## orthorhombic Hg<sub>4</sub>SiGe<sub>3</sub> [Pmm2]
SOGGA results
DOS near E<sub>F</sub> (about ±0.2 eV): 0.508 states/eV per atom

## Sr3AsBr3 [Pm-3m, #221]
DFT-PBEsol results
enthalpy of formation: -1.93 eV per atom

## trigonal Cd<sub>2</sub>SiO<sub>4</sub> [P-3m1]
DFT-r2SCAN results
V/N: 13.2 Å³ per atom

## orthorhombic NbTa<sub>2</sub>HfC<sub>4</sub> [Pmm2], in the HfTa<sub>2</sub>VC<sub>4</sub> lattice
r2SCAN-L results
DOS near E<sub>F</sub> (about ±0.2 eV): 0.316 states/eV per atom

## rhombohedral Cd<sub>5</sub>S<sub>3</sub>SeTe [R3m]
DFT-HSE06 results
V/N: 28.0 Å³ per atom

## monoclinic Al<sub>2</sub>Cu<sub>2</sub>Se<sub>3</sub>S [Pm]
DFT-r2SCAN results
conduction-band effective mass: 0.66 m_e

## ZnSiSb2 [I-42d], +1% biaxial strain in the (100) plane
DFT-r2SCAN results
remark: without LO-TO splitting
ω<sub>max</sub>(Γ): 337 cm-1

## tetragonal Zn<sub>3</sub>AuPd<sub>2</sub> [P4/mmm], at 5 GPa
HISS results
lowest zone-center optical phonon frequency (negative if imaginary): 68.56 cm-1

## orthorhombic Au<sub>2</sub>Cs<sub>3</sub>Br [Immm], at 2 GPa
r2SCANh results
V/N: 42.4 Å³ per atom

## cubic MgCaRb<sub>2</sub>F<sub>6</sub> [Fm-3m]
rev-vdW-DF2 results
enthalpy of formation: -3.46 eV per atom

## Tl2ICl [Amm2], -0.5% biaxial strain in the (001) plane
DFT (LDA) results
remark: without LO-TO splitting
ω<sub>max</sub>(Γ): 110 cm-1

## MgCd5Se2Te4 [P3m1]
PET-OMat-S (machine-learned potential) results
elastic stiffness constant C<sub>44</sub>: 11.65 GPa
polycrystalline Poisson's ratio ν (Hill average): 0.340
polycrystalline longitudinal elastic wave velocity v<sub>l</sub>: 3.262 km/s
polycrystalline shear wave velocity: 1.608 km/s
Debye characteristic temperature from elastic data: 166.2 K

## gamma-Ge3N4 [Fd-3m], +3% uniaxial strain along [111]
DFT-r2SCAN results
strain energy E<sub>s</sub>: 14.68 meV atom⁻¹
uniaxial tensile stress (negative in compression): 15.59 GPa

## cubic Co<sub>7</sub>Ir [Fm-3m], in the IrRh<sub>7</sub> lattice
DFT-HSE06 results
remark: without LO-TO splitting
ω<sub>max</sub>(Γ): 251 cm-1

## monoclinic AlInSc<sub>2</sub>N<sub>4</sub> [C2/m]
DFT-PBEsol results
enthalpy of formation: -1.26 eV per atom

## β-KrF<sub>2</sub> [P4<sub>2</sub>/mnm]
G0W0+BSE results
binding energy of the lowest Q = 0 exciton: 4.362 eV
n at 589 nm including e–h interaction: 1.600